Simulation summary

- monoclinic HfO2 (P21/c), Al on Hf's site next to Ta on Hf's site, charge -1, spin 1/2, about C1 symmetry, nucleus: O with 1 Ta at 2.02 Å and 2 Hf at 2.09 to 2.12 Å, 2.02 Å from the atom with the most spin: r²SCAN on HSE06 geometries (remark: in a test radical the isotropic part was over 25% off the all-electron value) a_iso(¹⁷O) 0.27 MHz, ¹⁷O anisotropic hfi parameter (A∥ − a)/2 -2.71 MHz
- monoclinic zirconia, Tc on the Zr site (TcZr), charge +2, spin 1/2, about C1 symmetry, nucleus: O with 1 Tc at 1.99 Å and 3 Zr at 2.24 to 2.44 Å, 1.99 Å from the atom with the most spin: HSE06 a_iso(¹⁷O) -2.42 MHz, ¹⁷O anisotropic hfi parameter (A∥ − a)/2 -9.87 MHz, eQV_zz/h at the ¹⁷O nucleus -5.48 MHz, quadrupole asymmetry parameter 0.28, spin-up minus spin-down electron count in the atom's Voronoi cell 0.041 electrons, p-projected spin magnetization within the atom's PAW sphere 0.025 electrons
- sapphire (alumina), Ca–H complex (Ca_{Al}–Hᵢ), charge -1, spin 1/2, about C1 symmetry, nucleus: O with 3 Al at 1.81 to 1.93 Å, 1 H at 1.98 Å and 1 Ca at 2.08 Å, 1.98 Å from the atom with the most spin: r²SCAN on HSE06 geometries (remark: this charge is never the stable one; in a test radical the isotropic part was over 25% off the all-electron value) a_iso(¹⁷O) -55.4 MHz, ¹⁷O anisotropic hfi parameter (A∥ − a)/2 -9.79 MHz